the insertion channel of the gas-phase SiH$_{2}$ + Si$_{2}$H$_{6}$ reaction leading to Si$_{3}$H$_{8}$ was studied in ωB97X-D3(BJ), where its distance between the Si and H atoms of the reacting bond in the first reactant equals 1.49 angstrom, its Si-H Mayer BO (reacting bond, reactant 1) equals 0.95 and its q(Si) at the reaction center of reactant 1 (Hirshfeld) equals 0.20 e.
the intermediate in the aqueous oxidation of the Si-H bond of Si(NH2)3-H (a cluster model of hydrogen-rich nitride or polysilazane) by HO2⁻ (3 further explicit waters, etchant at 1 mol/L, multistep oxidation; at this point: adduct) was studied in B3LYP-D4/C-PCM, where its length of the Si–H bond to the leaving group equals 1.547 angstrom, its internuclear separation R(Si–O) of the new bond equals 1.776 angstrom and its angle between the newly bound group and the leaving group at the reaction center equals 80 deg.
Within B3LYP-D4/C-PCM, the transition state in the aqueous cleavage of the Si-H bond of Si(SiH3)3-H (a cluster model of silicon) by HCl (3 further explicit waters, etchant at 1 mol/L, its parts already together, direct path with no adduct; at this point: Si-Cl forms, Si-H breaks and H transfer) is found to have a length of the Si–H bond to the leaving group of 1.786 angstrom, a magnitude of the imaginary vibrational frequency of 579 cm^-1, a r(Si–Cl, forming) of 2.403 angstrom and an entering group–reaction centre–leaving group angle of 177 deg.
Within r2SCAN, the Si_Cu-H_i pair in copper (Cu) (Fm$\bar{3}$m) (108-site supercell) is found to have a Si–H interatomic distance (most energetically favourable geometry identified) of 3.99 angstrom.
the initial complex formed between SiH$_{3}$N(CH$_{3}$)$_{2}$ and SiCl$_{2}$ in the gas phase en route to the insertion product CH$_{3}$N(CH$_{3}$)SiH$_{2}$SiHCl$_{2}$ (singlet) was studied in ωB97X-D3(BJ), where its r_Si–H (bond cleaved in the reaction) equals 1.47 angstrom, its bond order (Mayer) of the Si–H bond broken on going from reactants to products equals 0.97, its Si–Si distance (bond formed in the reaction) equals 3.25 angstrom, its Mayer bond index for the Si-Si bond formed by the reaction equals 0.04, its Si–H separation for the bond created by the reaction equals 3.42 angstrom and its Mayer bond index of the Si-H bond that the reaction creates equals 0.00.
the first transition state in the aqueous cleavage of the Si-H bond of Si(SiH3)(NH2)(OH)-H (a cluster model of silicon with nitrogen) by water (3 further explicit waters, in pure water, associative path; at this point: Si-O forms and 2 H transfers) was studied in B3LYP-D4/C-PCM, where its length of the Si–H bond to the leaving group equals 1.480 angstrom, its magnitude of the imaginary vibrational frequency equals 485 cm^-1, its r(Si–O, forming) equals 2.177 angstrom and its entering group–reaction centre–leaving group angle equals 85 deg.
Within ωB97X-D3(BJ), the transition structure for RhH(SiH$_{3}$)Cl(CO)$_{2}$ formation from RhCl(CO)$_{2}$ and SiH$_{4}$ by gas-phase oxidative addition (singlet path, step 2 of 2) is found to have a r_Si–H (bond cleaved in the reaction) of 2.44 angstrom, a bond order (Mayer) of the Si–H bond broken on going from reactants to products of 0.08, a Rh–Si separation for the bond created by the reaction of 2.30 angstrom, a Mayer bond index of the Rh-Si bond that the reaction creates of 0.95, a Rh–H separation for the bond created by the reaction of 1.56 angstrom and a Mayer bond index of the Rh-H bond that the reaction creates of 0.84.
the homogeneous gas reaction in which Ru(CO)$_{4}$ oxidatively adds SiH$_{2}$Cl$_{2}$ to afford RuH(SiHCl$_{2}$)(CO)$_{4}$ was studied in ωB97X-D3(BJ), where its internuclear distance R(Si-H) of the ruptured bond in the reaction product equals 2.73 angstrom, its BO_Mayer(Si–H) of the broken bond in the product equals 0.03, its Ru–Si internuclear separation for the product's new bond equals 2.40 angstrom, its Ru–Si Mayer bond order in the product (new bond) equals 0.81, its Ru–H internuclear separation for the product's new bond equals 1.63 angstrom and its Ru–H Mayer bond order in the product (new bond) equals 0.83.
Within ωB97X-D3(BJ), the reaction of SiH$_{2}$Cl$_{2}$ with HI to form SiHCl$_{2}$I and H$_{2}$ in the gas phase is found to have a distance between the Si and H atoms of the reacting bond in the first reactant of 1.47 angstrom, a Si-H Mayer BO (reacting bond, reactant 1) of 0.94, a net charge on the Si atom in reactant 1 by Hirshfeld partitioning of 0.35 e, an internuclear distance of the reacting H–I bond in the second reactant of 1.61 angstrom and a Mayer bond index for the H-I bond that reacts in the second reactant of 0.99.
the transition state in the aqueous oxidation of the Si-H bond of Si-H on the dimer of a nine-atom cage cut from Si(100) and capped with H (a cluster model of silicon) by peracetic acid (3 further explicit waters, etchant at 1 mol/L, one-step oxidation; at this point: Si-O forms, H-O forms, Si-H breaks, O-O breaks and 2 H transfers) was studied in B3LYP-D4/C-PCM, where its length of the Si–H bond to the leaving group equals 1.595 angstrom, its magnitude of the imaginary vibrational frequency equals 796 cm^-1, its r(Si–O, forming) equals 2.911 angstrom and its entering group–reaction centre–leaving group angle equals 9 deg.
gaseous SiH2(CO) was studied in PBE0-D3(BJ), where its Si-H bond length (central atom to ligand) equals 1.514 angstrom, its Si-C bond length (central atom to ligand) equals 1.867 angstrom, its IAO net atomic charge on the central silicon atom equals 0.08 e and its q$_{Bader}$(Si), central atom equals 1.58 e.
the pre-reaction complex for the gas-phase abstraction reaction SiH$_{2}$Cl$_{2}$ + O → SiHCl$_{2}$ + OH (triplet) was studied in ωB97X-D3(BJ), where its r_Si–H (bond cleaved in the reaction) equals 1.47 angstrom, its bond order (Mayer) of the Si–H bond broken on going from reactants to products equals 0.94, its O–H separation for the bond created by the reaction equals 3.00 angstrom and its Mayer bond index of the O-H bond that the reaction creates equals 0.00.
the transition state of the gas-phase ligand exchange SiH2I2 + AlCl3 → SiHClI2 + AlHCl2 (singlet path) was studied in ωB97X-D3(BJ), where its Si···H separation in the bond undergoing cleavage equals 1.91 angstrom, its Si-H Mayer bond order (breaking bond) equals 0.29, its Al···Cl separation in the bond undergoing cleavage equals 2.30 angstrom, its Al-Cl Mayer bond order (breaking bond) equals 0.59, its length of the developing silicon–chlorine bond equals 2.19 angstrom and its Mayer bond order of the incipient Si···Cl bond equals 0.81.
Within B3LYP-D4/C-PCM, the first intermediate in the aqueous cleavage of the Si-H bond of Si(GeH3)(SiH3)(OH)-H (a cluster model of SiGe) by F⁻ (3 further explicit waters, etchant at 1 mol/L, associative path; at this point: adduct) is found to have a length of the Si–H bond to the leaving group of 1.491 angstrom, an internuclear separation R(Si–F) of the new bond of 1.809 angstrom and an angle between the newly bound group and the leaving group at the reaction center of 89 deg.
Within ωB97X-D3(BJ), gaseous SiH(NH2)⁻ (doublet, anion of: amidohydridosilicon) (remark: more diffuse functions might bind the anion more; the ion is at best metastable) is found to have a center-to-ligand Si-H separation of 1.547 angstrom, an interatomic distance d(Si-N) of 1.822 angstrom and a ∠H–Si–N of 94 deg.
gaseous SiH2(PH3) (name: dihydrido(phosphine)silicon) was studied in ωB97X-D3(BJ), where its center-to-ligand Si-H separation equals 1.521 angstrom, its interatomic distance d(Si-P) equals 2.293 angstrom, its angle between two Si–H bonds equals 95 deg and its ∠H–Si–P equals 86 deg.
the reaction of SiH$_{2}$Cl$_{2}$ with HN(CH$_{3}$)$_{2}$ to form SiHCl$_{2}$N(CH$_{3}$)$_{2}$ and H$_{2}$ in the gas phase was studied in ωB97X-D3(BJ), where its distance between the Si and H atoms of the reacting bond in the first reactant equals 1.47 angstrom, its Si-H Mayer BO (reacting bond, reactant 1) equals 0.94, its net charge on the Si atom in reactant 1 by Hirshfeld partitioning equals 0.35 e, its internuclear distance of the reacting H–N bond in the second reactant equals 1.01 angstrom and its Mayer bond index for the H-N bond that reacts in the second reactant equals 0.98.
the gas-phase reaction between WOF$_{4}$ and SiH$_{4}$ yielding the addition product WH(SiH$_{3}$O)F$_{4}$ was studied in ωB97X-D3(BJ), where its internuclear distance R(Si-H) of the ruptured bond in the reaction product equals 3.56 angstrom, its BO_Mayer(Si–H) of the broken bond in the product equals 0.00, its W–H internuclear separation for the product's new bond equals 1.72 angstrom, its W–H Mayer bond order in the product (new bond) equals 0.95, its Si–O internuclear separation for the product's new bond equals 1.68 angstrom and its Si–O Mayer bond order in the product (new bond) equals 0.91.
Within B3LYP-D4/C-PCM, the first transition state in the aqueous oxidation of the Si-H bond of Si(SiH3)2(OH)-H (a cluster model of silicon) by HO2⁻ (3 further explicit waters, etchant at 1 mol/L, multistep oxidation; at this point: Si-O forms) is found to have a length of the Si–H bond to the leaving group of 1.515 angstrom, a magnitude of the imaginary vibrational frequency of 87 cm^-1, a r(Si–O, forming) of 2.327 angstrom and an entering group–reaction centre–leaving group angle of 177 deg.
the abstraction SiH$_{3}$N(CH$_{3}$)$_{2}$(g) + CH$_{3}$(g) → SiH$_{2}$N(CH$_{3}$)$_{2}$(g) + CH$_{4}$(g) was studied in ωB97X-D3(BJ), where its distance between the Si and H atoms of the reacting bond in the first reactant equals 1.49 angstrom, its Si-H Mayer BO (reacting bond, reactant 1) equals 0.95 and its net charge on the Si atom in reactant 1 by Hirshfeld partitioning equals 0.34 e.
the first intermediate in the aqueous oxidation of the Si-H bond of SiH2F-H by H2O2 (3 further explicit waters, etchant at 1 mol/L, multistep oxidation; at this point: adduct) was studied in B3LYP-D4/C-PCM, where its length of the Si–H bond to the leaving group equals 1.474 angstrom, its internuclear separation R(Si–O) of the new bond equals 2.288 angstrom and its angle between the newly bound group and the leaving group at the reaction center equals 83 deg.
Within B3LYP-D4/C-PCM, the transition state in the aqueous oxidation of the Si-H bond of SiH(SiH3)2-H (a cluster model of silicon) by HOCl (3 further explicit waters, etchant at 1 mol/L, one-step oxidation; at this point: Si-O forms, H-O forms, Si-H breaks, O-Cl breaks and 2 H transfers) is found to have a length of the Si–H bond to the leaving group of 1.614 angstrom, a magnitude of the imaginary vibrational frequency of 714 cm^-1, a r(Si–O, forming) of 2.901 angstrom and an entering group–reaction centre–leaving group angle of 9 deg.
the reactant complex of the gas-phase oxidative addition RhCp(CO) + SiH2Cl2 → RhH(SiHCl2)Cp(CO) (singlet) was studied in ωB97X-D3(BJ), where its r_Si–H (bond cleaved in the reaction) equals 1.47 angstrom, its bond order (Mayer) of the Si–H bond broken on going from reactants to products equals 0.92, its Rh–Si separation for the bond created by the reaction equals 2.64 angstrom, its Mayer bond index of the Rh-Si bond that the reaction creates equals 0.40, its Rh–H separation for the bond created by the reaction equals 2.96 angstrom and its Mayer bond index of the Rh-H bond that the reaction creates equals 0.03.
Within B3LYP-D4/C-PCM, the second transition state in the aqueous oxidation of the Si-H bond of Si(GeH3)(SiH3)(OH)-H (a cluster model of SiGe) by HO2⁻ (3 further explicit waters, etchant at 1 mol/L, multistep oxidation; at this point: H-O forms, Si-H breaks, O-O breaks and H transfer) is found to have a length of the Si–H bond to the leaving group of 1.625 angstrom and a magnitude of the imaginary vibrational frequency of 633 cm^-1.